At the HSE06-D3(BJ)//r2SCAN+rVV10 level, the reaction Al* + 3 F* + 3 CH3SH(g) → Al vacancy + Al(SCH3)3(g) + 3 HF(g) at a top Al atom (originally bonded to 5 F) on α-AlF$_3$(01-12) at its fivefold-coordinated site (1.92 nm² surface cell) (remark: r2SCAN+rVV10 missed its lab check on which materials etch) shows an overall reaction energy per atom removed of 7.18 eV. According to RPBE//r2SCAN+rVV10, the etch reaction SnF4(s) + 2 HI(g) → SnF2I2(g) + 2 HF(g) of bulk solid phase of SnF$_4$ in I4/mmm (remark: only r2SCAN+rVV10 has a lab check's verdict) has an overall reaction energy per atom removed of -1.06 eV. At the HSE06-D3(BJ)//r2SCAN+rVV10 level, the etch reaction ScF3(s) + 2 Htfac(g) → ScF(tfac)2(g) + 2 HF(g) (tfac = trifluoroacetylacetonate) of bulk ScF3 in Pm-3m (remark: only r2SCAN+rVV10 has a lab check's verdict) shows an overall reaction energy per atom removed of 2.45 eV. According to ωB97M-V//r2SCAN+rVV10, the etch reaction InF3(s) + en(g) → InF3(en)(g) (en = ethylenediamine) of bulk InF3 in R-3c (remark: only r2SCAN+rVV10 has a lab check's verdict) has an overall reaction energy per atom removed of 1.29 eV. According to rev-vdW-DF2//r2SCAN+rVV10, the reaction Mg* + 2 F* + H2O(g) → Mg vacancy + MgF(OH)(g) + HF(g) at a top Mg atom (originally bonded to 5 F) on MgF2(110) (1.58 nm² cell) (remark: r2SCAN+rVV10 missed its lab check on which materials etch) has an overall reaction energy per atom removed of 6.09 eV. At the ωB97M-V//r2SCAN+rVV10 level, the reaction Hf* + 4 F* + 4 Si(CH3)3(OCH3)(g) → Hf vacancy + Hf(OCH3)4(g) + 4 SiF(CH3)3(g) at a top Hf atom (originally bonded to 6 F) on amorphous-phase HfF$_4$ (1.39 nm² surface cell) (remark: r2SCAN+rVV10 missed its lab check on which materials etch; one site of one small amorphous model) shows an overall reaction energy per atom removed of 2.77 eV. At the r2SCAN+rVV10 level, the reaction Sn* + 4 F* + 3 CH4(g) → Sn vacancy + SnF(CH3)3(g) + 3 HF(g) at a top Sn atom (originally bonded to 5 O and 1 F) on fluorinated (110) surface of rutile SnO$_2$ bearing 9.3 F atoms per nm² (1.29 nm² surface cell) (remark: this method missed its lab check on which materials etch; sensitive to the slab's thickness) shows an overall reaction energy per atom removed of 8.11 eV. At the ωB97M-V//r2SCAN+rVV10 level, the reaction La* + 3 F* + 2 Hacnac(g) → La vacancy + LaF(acnac)2(g) + 2 HF(g) (acnac = 4-iminopent-2-en-2-olate) at a top La atom (originally bonded to 9 F) on LaF$_3$(0001) slab (1.33 nm² surface cell) (remark: r2SCAN+rVV10 missed its lab check on which materials etch) shows an overall reaction energy per atom removed of 6.50 eV. At the HSE06-D3(BJ)//r2SCAN+rVV10 level, the etch reaction CaO(s) + 2 HCl(g) + TMEDA(g) → CaCl2(TMEDA)(g) + H2O(g) (TMEDA = tetramethylethylenediamine) of bulk solid phase of CaO in Fm-3m (remark: only r2SCAN+rVV10 has a lab check's verdict) shows an overall reaction energy per atom removed of -1.02 eV. According to rev-vdW-DF2//r2SCAN+rVV10, the etch reaction LaCl3(s) + PF3(g) → LaCl3(PF3)(g) of bulk solid phase of LaCl$_3$ in P63/m (remark: only r2SCAN+rVV10 has a lab check's verdict) has an overall reaction energy per atom removed of 2.79 eV. At the r2SCAN+rVV10 level, the reaction Hf* + 4 F* + CF3COOH(g) → Hf vacancy + HfF3(CF3COO)(g) + HF(g) at a top Hf atom (originally bonded to 6 F; already out on the surface, 6.3 Å from its lattice site) on HfO$_2$(-111) (monoclinic, fluorinated surface, 18.3 F/nm²) (for a reconstructed variant of the surface, lateral cell area 1.31 nm²) (remark: this method missed its lab check on which materials etch; the surface has many rebuilt forms, and lower ones may exist; the surface is metastable, as it has a lower form) shows an overall reaction energy per atom removed of 2.83 eV. According to HSE06-D3(BJ)//r2SCAN+rVV10, the etch reaction SrF2(s) + CO(g) → SrF2(CO)(g) of bulk solid phase of SrF$_2$ in Fm-3m (remark: only r2SCAN+rVV10 has a lab check's verdict) has an overall reaction energy per atom removed of 4.29 eV. At the ωB97M-V//r2SCAN+rVV10 level, the reaction Ga* + 3 F* + H(Me2amd)(g) → Ga vacancy + GaF2(Me2amd)(g) + HF(g) (Me2amd = N,N'-dimethylacetamidinate) at a top Ga atom (originally bonded to 6 F) on GaF$_3$ (01-12) facet at its site of sixfold coordination (2.01 nm² surface cell) (remark: r2SCAN+rVV10 missed its lab check on which materials etch) shows an overall reaction energy per atom removed of 3.66 eV. At the rev-vdW-DF2//r2SCAN+rVV10 level, the reaction Y* + 3 F* + Al(CH3)3(g) → YF2(CH3)(g) + AlF(CH3)2(g) at the added Y atom (originally bonded to 6 F) on YF3(010) with one added YF3 unit (1.66 nm² cell) (remark: r2SCAN+rVV10 missed its lab check on which materials etch) shows an overall reaction energy per atom removed of 3.57 eV. At the HSE06-D3(BJ)//r2SCAN+rVV10 level, the reaction Hf* + 4 F* + Sn(acac)2(g) → Hf vacancy + HfF3(acac)(g) + SnF(acac)(g) at a top Hf atom (originally bonded to 6 F) on amorphous-phase HfOF$_2$ (1.39 nm² surface cell) (remark: r2SCAN+rVV10 missed its lab check on which materials etch; one site of one small amorphous model) shows an overall reaction energy per atom removed of 2.02 eV. According to rev-vdW-DF2//r2SCAN+rVV10, the reaction Zr* + 4 F* + 3 Htfac(g) → Zr vacancy + ZrF(tfac)3(g) + 3 HF(g) (tfac = trifluoroacetylacetonate) at a top Zr atom (originally bonded to 6 F) on β-ZrF4(100) (1.54 nm² cell) (remark: r2SCAN+rVV10 missed its lab check on which materials etch) has an overall reaction energy per atom removed of 2.54 eV. At the RPBE//r2SCAN+rVV10 level, the reaction Mg* + 2 F* + SiCl4(g) → Mg vacancy + MgFCl(g) + SiFCl3(g) at a top Mg atom (originally bonded to 3 O and 3 F) on fluorinated MgO(111), with 13.1 F per nm² (1.22 nm² surface cell) (remark: r2SCAN+rVV10 missed its lab check on which materials etch) shows an overall reaction energy per atom removed of 4.46 eV. According to HSE06-D3(BJ)//r2SCAN+rVV10, the etch reaction AgCl(s) + HBr(g) → AgBr(g) + HCl(g) of bulk solid phase of AgCl in Fm-3m (remark: only r2SCAN+rVV10 has a lab check's verdict) has an overall reaction energy per atom removed of 2.09 eV. At the ωB97M-V//r2SCAN+rVV10 level, the reaction Cu* + Cl* + H(Me2amd)(g) → Cu vacancy + Cu(Me2amd)(g) + HCl(g) (Me2amd = N,N'-dimethylacetamidinate) at a top Cu atom (originally bonded to 3 Cl) on CuCl(110) slab (1.60 nm² surface cell) (remark: r2SCAN+rVV10 missed its lab check on which materials etch; the whole slab distorted, so it may not be the real surface) shows an overall reaction energy per atom removed of 3.75 eV. According to rev-vdW-DF2//r2SCAN+rVV10, the etch reaction ZnF2(s) + CF3COOH(g) → ZnF(CF3COO)(g) + HF(g) of bulk solid phase of ZnF$_2$ in P42/mnm (remark: only r2SCAN+rVV10 has a lab check's verdict) has an overall reaction energy per atom removed of 2.12 eV. At the r2SCAN+rVV10 level, the etch reaction CuCl2(s) + 2 SMe2(g) → CuCl2(SMe2)2(g) of bulk CuCl2 in C2/m shows an overall reaction energy per atom removed of -0.25 eV. At the rev-vdW-DF2//r2SCAN+rVV10 level, the reaction Ni* + 2 Cl* + HI(g) → NiClI(g) + HCl(g) at the added Ni atom (originally bonded to 4 Cl) on NiCl$_2$(10-14) carrying one additional NiCl$_2$ formula unit (1.44 nm² surface cell) (remark: r2SCAN+rVV10 missed its lab check on which materials etch) shows an overall reaction energy per atom removed of 0.78 eV. According to ωB97M-V//r2SCAN+rVV10, the reaction Mn* + 2 Cl* + en(g) → Mn vacancy + MnCl2(en)(g) (en = ethylenediamine) at a top Mn atom (originally bonded to 5 Cl) on MnCl$_2$(10-14) slab (1.58 nm² surface cell) (remark: not checked against measurements) has an overall reaction energy per atom removed of 1.10 eV. At the HSE06-D3(BJ)//r2SCAN+rVV10 level, the reaction Ca* + 2 F* + 2 SiH4(g) → Ca vacancy + CaH2(g) + 2 SiH3F(g) at a top Ca atom (originally bonded to 7 F) on CaF$_2$(111) slab (1.52 nm² surface cell) (remark: r2SCAN+rVV10 missed its lab check on which materials etch) shows an overall reaction energy per atom removed of 8.77 eV. According to ωB97M-V//r2SCAN+rVV10, the etch reaction 1/2 Al2O3(s) + 3 iPrOH(g) → Al(OiPr)3(g) + 1.5 H2O(g) of bulk solid phase of Al$_2$O$_3$ in R-3c (remark: only r2SCAN+rVV10 has a lab check's verdict) has an overall reaction energy per atom removed of 2.38 eV. At the HSE06-D3(BJ)//r2SCAN+rVV10 level, the reaction Ni* + 2 F* + 2 HI(g) → Ni vacancy + NiI2(g) + 2 HF(g) at a top Ni atom (originally bonded to 5 F) on NiF2(110) (1.20 nm² cell) (remark: r2SCAN+rVV10 missed its lab check on which materials etch) shows an overall reaction energy per atom removed of 3.47 eV. At the RPBE//r2SCAN+rVV10 level, the reaction Fe* + 3 F* + HBr(g) → Fe vacancy + FeF2Br(g) + HF(g) at a top Fe atom (originally bonded to 5 F) on fivefold site on the (01-12) surface of FeF$_3$ (1.33 nm² surface cell) (remark: r2SCAN+rVV10 missed its lab check on which materials etch) shows an overall reaction energy per atom removed of 2.09 eV. According to r2SCAN+rVV10, the etch reaction CdF2(s) + 2 H(Me2amd)(g) → Cd(Me2amd)2(g) + 2 HF(g) (Me2amd = N,N'-dimethylacetamidinate) of bulk CdF2 in Fm-3m has an overall reaction energy per atom removed of 3.17 eV. According to rev-vdW-DF2//r2SCAN+rVV10, the reaction Fe* + 2 Cl* + CH3CN(g) → Fe vacancy + FeCl2(CH3CN)(g) at a top Fe atom (originally bonded to 5 Cl) on FeCl$_2$(10-14) slab (1.50 nm² surface cell) (remark: not checked against measurements; includes a rearrangement of the surface; its electronic state is in doubt; the vacancy's form may be peculiar to r2SCAN+rVV10) has an overall reaction energy per atom removed of 0.52 eV. According to ωB97M-V//r2SCAN+rVV10, the reaction Pb* + 2 F* + HI(g) → Pb vacancy + PbFI(g) + HF(g) at a top Pb atom (originally bonded to 7 F) on β-PbF2(111) (1.35 nm² cell) (remark: r2SCAN+rVV10 missed its lab check on which materials etch; may include a rearrangement of the surface; the vacancy's form may be peculiar to r2SCAN+rVV10) has an overall reaction energy per atom removed of 2.27 eV.